Task: estimate the HSE06 on r²SCAN geometries result for an O atom (bonded to 3 In and 1 Zn; 2.68 Å from the defect) at interstitial H (charge -1; as H on metal; nearest metals In at 1.8 Å, Ga at 1.9 Å, In at 2.5 Å, Zn at 2.6 Å and In at 3.2 Å) in non-crystalline In–Ga–Zn oxide with [In]:[Ga]:[Zn] = 2:3:1 (remark: such values missed their lab check; a learned potential made the glass; usually not the lowest form at this charge).
Answer: ¹⁷O C_Q -2.10 MHz

Q: What does HSE06 on r²SCAN geometries give for an O atom (bonded to 2 In and 2 Zn; 3.48 Å from the defect) at interstitial H (charge +1; as a hydroxyl; nearest metals Zn at 2.4 Å, Zn at 2.5 Å, In at 2.6 Å, In at 2.7 Å and In at 2.7 Å) in amorphous oxide of In and Zn in the atomic ratio 1:3 (remark: such values missed their lab check; a learned potential made the glass)?
A: The ¹⁷O C_Q is -2.54 MHz.